Calculated properties

## BiLi9Sb2 (Immm), (001) in-plane biaxial strain of -0.75%
evGW@r2SCAN results
remark: doubtful: the k-mesh, or the interpolation on it, may be too coarse
computed band-gap energy: 1.2 eV

## C2H3N5O2 (P2_12_12_1)
HSE06+D3(BJ) results
computed band-gap energy: 4.9 eV

## Cu6Ni (C2/m), +1.5% [010] uniaxial strain, lateral dimensions fixed
HSE results
computed band-gap energy: 0.0 eV

## Ge2In2S5 (P-3m1)
HSE03 results
computed band-gap energy: 0.8 eV

## ordered Ta0.5Nb0.5Mo6 (R-3), (0001) in-plane biaxial strain of +0.75%
GGA-PBEsol results
computed band-gap energy: 0.0 eV

## AlMo8 (I4/mmm)
HSE results
computed band-gap energy: 0.0 eV

## InAl5NP3As2 (Pm)
r²SCAN results
computed band-gap energy: 0.3 eV

## ordered CuSnP1.5Sb0.5 (C2)
GGA-PBEsol results
computed band-gap energy: 0.0 eV